DFT results

r2SCAN+rVV10 predicts that the reaction C=C + HBr → C(Br)-CH of one molecule with one C=C bond in amorphous carbon hydrogenated to 36 at.% H (model composition C96H54) (at one 1.35 Å bond picked for a low transition state, with the attacked C bonded to 1 H and 2 C, and the double bond's other C to 1 H and 2 C at angles of 118° and 125° to the bond, in the product) (remark: the glass is a bond-switching model) has a distance from the attacked C to the double bond's other C of 1.53 Å, a C···Br separation of the attacked centre and the guest molecule's Br of 2.02 Å, a separation between the incoming molecule's Br and the transferred H of 3.20 Å and a distance from the double bond's other C to the transferred H of 1.09 Å.